Computed values

The point defect Mg_Co in rhombohedral Al1 Co1 La2 O6 (R-3) (1 in 4) was studied in GGA-PBEsol, where its total magnetic moment per cell equals 1 μB and its maximum spin magnetic moment on a single atom equals 0.259 μB.

Within r2SCAN+rVV10, a freestanding sheet of hexagonal NiO2 (nickel(IV) oxide) (P63mc) (2 layers) is found to have a CBM effective mass of 0.87 mₑ.